defect chalcopyrite Al2HgS4 (100) surface | r²SCAN | surface energy: 0.54 J/m²
In5ZnZr6 (100) surface (space group Cmmm) | r²SCAN | surface energy: 1.36 J/m²
Gd2O7Si2 (310) surface (space group Pnma) | r²SCAN | surface energy: 1.22 J/m²
Hf2MoSi2 (210) surface (space group P4/mbm) | r²SCAN | surface energy: 2.56 J/m²
Sc4GeS3 (space group I4/mmm), (001) surface | r²SCAN | surface energy: 0.73 J/m²
AgCuHgSnTe4 (space group I-4), (114) surface | r²SCAN | surface energy: 0.34 J/m²
Bi2Ca3O (110) surface (space group Cmcm) | r2SCAN+rVV10 | surface energy: 0.69 J/m²
AgInMo2O8 (010) surface (space group C2) | r²SCAN (remark: may be polar) | surface energy: 0.50 J/m²
AsBi3S3 (10-2) surface (space group P2_1/m) | r2SCAN+rVV10 (remark: perhaps lowered by a distortion) | surface energy: 0.32 J/m²
Tc2Zr (21-30) surface (space group P6_3/mmc) | GGA-PBEsol | surface energy: 2.78 J/m²
Cd3Hg8Te12Ti (001) surface (space group P1) | r2SCAN+rVV10 | surface energy: 0.31 J/m²
Hg2MgTe3 (33-1) surface (space group Cc) | r2SCAN+rVV10 | surface energy: 0.32 J/m²
CaCu5-type Fe5Y (20-21) surface (space group P6/mmm) | r²SCAN | surface energy: 2.04 J/m²
Mo17N36Os (201) surface (space group Cm) | r²SCAN (remark: may be polar) | surface energy: 2.12 J/m²
Cu2Ga2Se3Te (101) surface (space group C2) | r2SCAN+rVV10 | surface energy: 0.57 J/m²
MoO32Zr15 (012) surface (space group P1) | r²SCAN (remark: may be polar) | surface energy: 1.28 J/m²
O6SnTi2 (10-12) surface (space group P-31m) | r²SCAN | surface energy: 1.02 J/m²
GeNi7O16 (01-13) surface (space group P-3m1), spin-paired calculation | r2SCAN+U+rVV10 (remark: may be polar) | surface energy: 1.18 J/m²
InMo3Te3 (12-30) surface (space group P6_3/m) | r²SCAN (remark: perhaps lowered by a distortion) | surface energy: 0.13 J/m²
CaO4W (101) surface (space group I4_1/a) | r²SCAN | surface energy: 0.70 J/m²
chalcopyrite BCuSe2 (110) surface | GGA-PBEsol | surface energy: 0.34 J/m²
eta-NTi4Zn2 (111) surface | r²SCAN | surface energy: 2.00 J/m²
HfPdCu2 (space group Pmmn), (100) surface | r²SCAN | surface energy: 1.81 J/m²
Co4Fe7Ga (40-1) surface (space group C2/m) | r²SCAN | surface energy: 2.48 J/m²
Sc3InS6 (space group I41/amd), (110) surface | r²SCAN | surface energy: 0.51 J/m²
AlCu2InTe4 (102) surface (space group I-4) | r²SCAN | surface energy: 0.41 J/m²
Ba6PtTi5O18 (space group P3m1), (10-10) surface | r²SCAN | surface energy: 1.12 J/m²
NdPr2Si2 (210) surface (space group P4/mbm) | r²SCAN | surface energy: 1.14 J/m²
MgZnSn2As4 (space group I-4), (102) surface | r²SCAN | surface energy: 0.69 J/m²
La3Ga (space group Pm-3m), (221) surface | r²SCAN | surface energy: 0.79 J/m²
CdZnGe2As4 (space group I-4), (102) surface | r²SCAN | surface energy: 0.65 J/m²
Y2Ir2Al (space group Immm), (112) surface | DFT-LDA | surface energy: 1.55 J/m²